DFT-r2SCAN run on AgCu9 [Pmmm] finished: average volume per atom = 12 Å^3/atom